Simulation summary

HfO2 in P42/nmc, Nb on Hf's site
functional: DD-RSH-CAM
remark: this method missed its lab check
highest stable charge state: 1 e
lowest thermodynamically stable charge state: -1 e

(Sr, Zr)-codoped w-GaN with Sr on 8.33% and Zr on 8.33% of cation sites, zero stress, one Ga₄₀Sr₄Zr₄N₄₈ SQS supercell, coherent switching path through the planar layered-hexagonal structure
functional: r2SCAN
remark: not checked against measurements
energy barrier for polarization reversal: 389.2 meV per formula unit
energy offset of the reversed-polarization state from the starting state, without dopant migration: 20.3 meV per formula unit
½ΔP on switching, c-axis component: 122.4 μC/cm²

diamond cubic Si in Fd-3m, Ge on Si's site next to interstitial H, charge 0, spin 1/2, about C3v symmetry, nucleus: Si with 4 Si at 2.36 Å, 4.46 Å from the atom with the most spin, mean of 3 alike
functional: r2SCAN on HSE06 geometries
remark: this charge is never the stable one; probably depends on the cell's size
Voronoi spin population of the atom: 0.004 electrons

TaHCp adsorbed on Si-terminated TaSi2(10-12)
functional: r2SCAN+rVV10//rev-vdW-DF2
remark: the same calculation in rev-vdW-DF2 missed its lab check
formation energy (reference species: Ta(s), CH₄(g), H₂(g)): 3.53 eV

tetragonal (P42/nmc) HfO2 with Ba on 3.12% of the cation sites and compensating vacancies on 1.56% of the O sites, clamped to the polar phase's (001) plane at +2% biaxial strain, in its own lowest orientation, one quasi-random Hf31BaO63 cell
functional: r2SCAN+rVV10
remark: this method missed its lab check; the tetragonal cell is distorted, and is tetragonal only on average
relative energy with respect to the ferroelectric Pca2_1 film: 76.2 meV per formula unit

N₂ bound to hydroxylated monoclinic ZrO₂(-111), areal density of bridging OH 4.5/nm², not dissociated, surface concentration 0.75E14 cm-2
functional: RPBE-D3//r2SCAN+rVV10
remark: not checked against measurements
adsorption energy, negative when adsorption is favourable: -0.20 eV

product complex of the gas-phase ligand exchange Ru(acac)2(CO)2 + Si2H6 → RuH(acac)(CO)2 + CH3C(O)CHC(CH3)OSiH2SiH3, singlet; acac: acetylacetonate
functional: PBE0-D3(BJ)//ωB97X-D3(BJ)
remark: not checked against measurements
enthalpy minus the summed enthalpies of the isolated reactants, all at 298 K: -24.7 kJ/mol

a-SiOₓ, x = 1.5, with a single Ga interstitial, averaged over the lowest-energy site in each cell
functional: r2SCAN
remark: not checked against measurements; the glass is a bond-switching model
(0/+) CTL above the VBM: 1.87 eV

reaction Rh(cod)(Cp)* + O* → Rh(cod)* + cyclo[CH(O)CHCHCHCH]* on Rh(111), cod: 1,5-cyclooctadiene
functional: harmonic transition-state theory on rev-vdW-DF2
remark: this method missed its lab check on barriers; only an estimate, as no saddle converged
log10 of the forward reaction rate per site in s⁻¹ at unit coverages and 200 °C: 2.2
log10 of the forward reaction rate per site in s⁻¹ at unit coverages and 300 °C: 4.1
log10 of the forward reaction rate per site in s⁻¹ at unit coverages and 400 °C: 5.4
log10 of the reverse rate constant in s⁻¹ at 300 °C, per site at unit coverages: -4.8

amorphous InGaZnO₄ generated with a cooling rate of 3 K/ps, Zn atom (with a share of the trapped electrons; neighbours O at 1.95, 1.95 and 2.04 Å; nearest metal Zn at 2.51 Å; 1.44 Å from the defect) at an O vacancy (charge 0; the missing O was bonded to 1 In, 1 Ga and 2 Zn; nearest metals Zn at 1.4 Å, Zn at 1.7 Å, In at 2.3 Å, Ga at 2.7 Å and Ga at 3.1 Å)
functional: r2SCAN
remark: not checked against measurements; a learned potential made the glass; includes a lasting rearrangement of the glass; with the core hole its sign may differ
initial-state Zn 1s core-level shift (CLS) from the mean Zn binding energy in the defect-free film: 0.78 eV
ΔEB(Zn 1s, initial state) with respect to the same site in the defect-free cell: 0.65 eV

In-Zn-O in the amorphous phase (In:Zn at. ratio 1:1), Zn atom (neighbours O at 1.89, 2.00, 2.05 and 2.06 Å; nearest metal In at 2.77 Å; 2.06 Å from the defect) at an O vacancy (charge +1; the missing O was bonded to 2 In and 1 Zn; nearest metals In at 2.0 Å, Zn at 2.1 Å, In at 2.3 Å, In at 3.1 Å and Zn at 3.8 Å)
functional: LAK on r2SCAN geometries
remark: a learned potential made the glass; it may ionize in a larger cell; this form is never the stable one in HSE06
atomic s spin population ρs in the PAW sphere: -0.001 electrons
p spin population ρp inside the atom's PAW sphere: 0.001 electrons
d spin density integrated over the atom's PAW sphere: 0.009 electrons

TiSi2 in Fddd, free-standing 1.7 nm thick (001) film, with a the shortest axis and c the longest, 8 atomic layers, with 5.1 N atoms/nm² adsorbed in an ordered layer on the top face
functional: RPBE on rescaled r2SCAN geometries
remark: functionals differ widely on its moments
largest local magnetic moment on any atom: 0.00 μ_B

C2/CoSi₂(110) with mixed Co/Si termination
functional: rev-vdW-DF2
q_Bader(ads): -1.73 e
change in work function due to adsorption of one adsorbate per 1.21 nm²: 0.11 eV
wavenumber of the stiffest harmonic adsorbate mode: 1741 1/cm

α-cristobalite SiO2(101) with 4.9 single silanols per nm², Hf atom (in C2H7HfO2; bonded to H and 2 O, and to 2 O of the surface) of the adsorbed product of the step O-Hf(OMe)3* → O-HfH(OMe)2* + H2C=O (earlier: Hf(OMe)4 monomer binds at O-H and loses OMe as MeOH), coverage 0.61 per nm²
functional: PBEsol ΔSCF on r2SCAN+rVV10 geometries
remark: its lab check passed, but had no case like this; its calibration, in a metal, may not carry over; the product may have lower forms; less sure for a transition metal in a compound
BE(Hf 4f7/2) relative to E_vac of the surface prior to adsorption (single-line experimental calibration): 21.98 eV

amorphous In-Ga-Zn oxide (In:Ga:Zn = 2:1:1), Zn atom (bonded to 4 O; 3.56 Å from the defect) at an O vacancy (charge +2; the missing O was bonded to 2 In, 1 Ga and 1 Zn; nearest metals Zn at 2.2 Å, Ga at 2.4 Å, In at 2.4 Å, In at 2.6 Å and Zn at 3.5 Å)
functional: r2SCAN
remark: not checked against measurements; a learned potential made the glass; without the cell's charged background, about 0.2 eV higher per unit of positive charge; with the core hole its sign may differ
initial-state Zn 1s core-level shift (CLS) from the mean Zn binding energy in the defect-free film: 0.35 eV
ΔEB(Zn 1s, initial state) with respect to the same site in the defect-free cell: 0.20 eV

bare bixbyite Y₂O₃(111) surface, reaction Y(HCOO)2* + HCOOH(g) → Y(HCOO)3* + H* (on O) at a top Y atom (originally bonded to 5 O), A = 1.94 nm² per surface cell
functional: ωB97M-V//r2SCAN+rVV10
remark: not checked against measurements; a state may be metastable
reaction energy of the ligand's uptake: -1.83 eV

NH₂/NH-terminated a-Si₃N₄ (4.3 NH₂ nm⁻², 4.3 NH nm⁻²), surface Si atom (bonded to 4 N, and to N of the adsorbate; 1.7 Å below the adsorbate-free surface's top heavy atom) beside intact adsorbed pyridine, adsorption density 0.86 nm⁻²
functional: PBEsol ΔSCF on r2SCAN+rVV10 geometries
remark: its lab check passed, but had no case like this; one small patch, and a learned potential made the glass; the surface is metastable, as it has a lower form
BE(Si 2p3/2) relative to E_vac of the surface prior to adsorption (single-line experimental calibration): 105.29 eV
ΔEB(Si 2p3/2) relative to the substrate line: 0.18 eV

amorphous 2:1:3 indium-gallium-zinc oxide, O atom (of a hydroxyl; neighbours Zn at 2.23 Å (which has 4 O), Zn at 2.28 Å (5 O), In at 2.35 Å (6 O), In at 2.44 Å (6 O); H at 0.974 Å; 0.97 Å from the defect) at interstitial H (charge -1; as a hydroxyl; nearest metals Zn at 2.5 Å, Zn at 2.6 Å, In at 2.7 Å, In at 2.9 Å and Zn at 2.9 Å)
functional: r2SCAN ΔSCF
remark: a learned potential made the glass; it may ionize in a larger cell; metals trap two of the electrons, and in HSE06 such forms are almost never as stable as charge +1; without the cell's charged background, about 0.2 eV higher per unit of positive charge
ΔEB(O 1s) with respect to the pristine-film O average: 1.30 eV

InP (F-43m) with Sn on 1.56% of the In sites (3.1×10²⁰ cm⁻³), periodic array of neutral dopants, at the undoped r2SCAN+rVV10 lattice, no spin-orbit coupling
functional: LAK on r2SCAN geometries
remark: not checked against measurements; the sampled k-points may miss some valleys
Fermi level referenced to the CBM in the charged, jellium-compensated undoped cell with as many conduction electrons: 0.728 eV

hexagonal GaN in P6₃mc, #186, wurtzite-type, sheared along [11-2-3] on (11-22) with the remaining stresses relaxed to zero
functional: PBEsol
true shear stress τ at γ = 21%: 20.5 GPa
true shear stress τ at γ = 23.2%: 20.9 GPa
true shear stress τ at γ = 24.5%: 20.7 GPa
true shear stress τ at γ = 25.4%: 20.6 GPa
true shear stress τ at γ = 26.2%: 20.0 GPa
true shear stress τ at γ = 28%: 17.3 GPa

cubic MgO in Fm-3m, #225, Nᵢ center, q = -1
functional: HSE06
smallest eigenvalue of the on-site force-constant matrix of N: 14.2 eV/Å²
on-site force constant of N along the intermediate principal axis: 22.2 eV/Å²
N self-force constant along the stiffest principal axis: 39.8 eV/Å²

gas-phase dissociation Pt(MeCp)Me3⁻ (rearranged) → PtMe3 + MeCp⁻
functional: ωB97M-V//ωB97X-D3(BJ)
remark: not checked against measurements
0 K dissociation energy: 1.89 eV

CH₃Cl/Ni(111)
functional: rev-vdW-DF2
remark: this method missed its lab check
surface binding energy of the adsorbate, Eb (negative if bound): -0.48 eV
formation energy E_f with respect to gaseous CH₄, HCl and H₂: 0.36 eV

the gas-phase dissociative ionization e⁻ + CH2(SiH3)2 → CH2SiH3 + SiH3⁺ + 2 e⁻, parent molecule: 1,3-disilapropane
functional: r2SCAN-D4//ωB97X-D3(BJ)
remark: not checked against measurements
thermochemical threshold at 0 K: 11.75 eV

Ru(0001), with a quarter layer of O in hcp hollows (2×2), Ru atom (in C7H5O2Ru; bonded to 7 C, and to 2 Ru of the surface) of reacted RuCpEt(CO)2 (split into C7H5O2Ru (on Ru) and C2H5 (on Ru)), coverage 0.99 per nm²
functional: RPBE ΔSCF on r2SCAN+rVV10 geometries
remark: not checked against measurements; other products may be lower; less sure for a transition metal in a compound
core-level Ru 3d5/2 binding-energy shift (relative to Ru bonded to 8 C in gaseous RuCpEt(CO)2, after adding the adsorbate-free surface's work function): -1.70 eV

SiH₂I(a) → SiH₂(a) + I(a) on CoSi(100)-Co/Si
functional: optB88-vdW//rev-vdW-DF2
remark: the same calculation in rev-vdW-DF2 missed its lab check; the saddle has no imaginary mode on a rigid slab; the top lies below the separated reactants or products
Ea from the adsorbed reactant: 0.12 eV

ligand loss from Al(CH₃CH(CH₂)CH₃)2* to give Al(CH₃CH(CH₂)CH₃)* and CH₃CH(CH₂)CH₃* on aluminum/scandium-terminated Al₃Sc(111)
functional: rev-vdW-DF2
remark: this method puts whole depositions too far uphill
reaction energy E_rxn, non-interacting separate adsorbates: 0.10 eV

CuO(dmap) adsorbed on Cu(111), dmap: 1-dimethylamino-2-propoxide
functional: optB88-vdW//rev-vdW-DF2
remark: the same calculation in rev-vdW-DF2 missed its lab check
formation energy (reference states: Cu(s), CH₄(g), H₂O(g), NH₃(g), H₂(g)): 4.34 eV

amorphous In-Ga-Zn oxide (In:Ga:Zn = 5:1:3), O atom (bonded to 2 In and 2 Zn; 2.83 Å from the defect) at an O vacancy holding two H (charge +2; as one H on metal and a hydroxyl; the missing O was bonded to 3 In and 1 Zn; nearest metals In at 2.1 Å, In at 2.1 Å, In at 2.6 Å, Zn at 2.7 Å and In at 3.6 Å)
functional: HSE06 on r2SCAN geometries
remark: such values missed their lab check; a learned potential made the glass; includes a lasting rearrangement of the glass
¹⁷O quadrupolar coupling constant C_Q: 2.63 MHz

3C-SiC, interstitial Mg (Mgᵢ) diffusion, path: the lowest for long-range travel, charge +2
functional: HSE06
remark: not checked against measurements
minimum eigenvalue of ΔPij = Pij(saddle) − ⟨Pij(ground state)⟩, averaged over orientations, P being the elastic dipole tensor (positive for expansion): -11.5 eV
intermediate principal value of the saddle-point elastic dipole tensor relative to the orientation-averaged ground state (positive = expansive): 8.9 eV
largest principal value of the saddle-point elastic dipole tensor relative to the orientationally averaged ground-state dipole tensor (positive for lattice expansion): 8.9 eV

clean W(110), tricarbonyl(trimethylenemethane)ruthenium adsorbed on a full inhibitor layer of aniline (bound by aniline → C6H6N* + ½ H2; 2.0 per nm²), less one molecule per cell,, slab cell with a surface area of 1.48 nm²
functional: transition-state theory on rev-vdW-DF2//r2SCAN+rVV10
remark: not checked against measurements; the adsorbed molecule has taken so much charge that it has all but reacted; with estimated vibrations
kB T² d ln k_des/dT for molecular desorption at 250 °C: 5.69 eV
decadic logarithm of the molecular desorption rate constant in s⁻¹ at 150 °C: -47.5
decadic logarithm of the molecular desorption rate constant in s⁻¹ at 250 °C: -34.5
decadic logarithm of the molecular desorption rate constant in s⁻¹ at 350 °C: -25.7

Ga-Zn-O in the amorphous phase (Ga:Zn at. ratio 1:5), O atom (neighbours Ga at 1.90 Å (which has 4 O), Zn at 1.96 Å (4 O), Zn at 2.04 Å (4 O), Zn at 2.05 Å (4 O); 2.46 Å from the defect) at interstitial H (charge -1; as H on metal; nearest metals Ga at 1.6 Å, Zn at 2.0 Å, Zn at 2.8 Å, Zn at 2.9 Å and Zn at 3.1 Å)
functional: r2SCAN
remark: such values missed their lab check; a learned potential made the glass; usually not the lowest form at this charge; includes a lasting rearrangement of the glass; the sign means little, as η is near 1
¹⁷O quadrupolar coupling constant C_Q: 2.04 MHz
asymmetry parameter η of the electric field gradient tensor: 0.86